Simulation summary

formula	space group	theory	remark	mixing energy relative to CsAlF4 and CsGaF4 in the P4/mmm structure [meV per atom]
ordered CsAl0.5Ga0.5F4	I4/mmm	PET-MAD-S 1.6+D3(BJ) (machine-learned potential)	doubtful: the cell and its end members may not have kept one structure	1.001